According to PBEsol, Co<sub>2</sub>NiCuAl<sub>4</sub> [Amm2] has a formation energy of -0.52 eV/atom. According to PBEsol, ZnGa<sub>3</sub> [P4/mmm] (under uniaxial strain of +1% in the [110] direction) has a volume of 16.8 Å³/atom.